DFT results

When Mo<sub>5</sub>Ta<sub>2</sub>C<sub>3</sub>N<sub>4</sub> (No. 187) is calculated with optB88-vdW, the density of states within about 0.4 eV of the Fermi energy is 0.429 states/eV per atom.

When a neutral Ni vacancy (V<sub>Ni</sub>) in Ni<sub>4</sub>ZrHf (No. 216) (24-atom cell) is calculated with rev-vdW-DF2, the density of states within about 0.4 eV of the Fermi energy is 0.953 states/eV per atom.

We ran r²SCAN+rVV10 on a substitutional Sn impurity at the Co site (Sn<sub>Co</sub>) in fluorite-type CoSi<sub>2</sub> (1 in 8) and found that its density of states within about 0.4 eV of the Fermi energy is 0.199 states/eV per atom.

We ran DFT (PBEsol) on a neutral N vacancy (V<sub>N</sub>) (next to 2 Hf and 4 Zr) in ZrHfCN (No. 99) (48-atom cell) and found that its density of states within about 0.4 eV of the Fermi energy is 0.229 states/eV per atom.

We ran DFT (PBEsol) on a substitutional Ge impurity at the Cu site (Ge<sub>Cu</sub>) (site 2 of 2) in famatinite-type Cu<sub>3</sub>AsSe<sub>4</sub> (1 in 12) and found that its density of states within about 0.4 eV of the Fermi energy is 0.414 states/eV per atom.

We ran r²SCAN+rVV10 on a substitutional Mn impurity at the vanadium site (Mn<sub>V</sub>) in CsCl-type RuV (6.25% Mn) (remark: doubtful: the cells may be in different spin or electronic states, so their differences needn't come from the stated change) and found that its density of states within about 0.4 eV of the Fermi energy is 0.954 states/eV per atom.

We ran DFT (PBEsol) on the neutral Zn self-interstitial (Zn<sub>i</sub>) in ZnLaSi (No. 194) (24-atom cell) and found that its density of states within about 0.4 eV of the Fermi energy is 0.472 states/eV per atom.

We ran HISS on a neutral interstitial H atom (H<sub>i</sub>) in PtIrSc<sub>2</sub> (No. 65) (32-atom cell) and found that its density of states within about 0.4 eV of the Fermi energy is 0.314 states/eV per atom.